DFT results

According to r2SCAN+rVV10, orthorhombic K₂AsP₂ in Fmmm has a ρ_calc of 2.47 g/cm³, a signed distance to the hull of all other phases (positive above) of 15 meV/atom and an atomisation energy per atom of 2.94 eV per atom.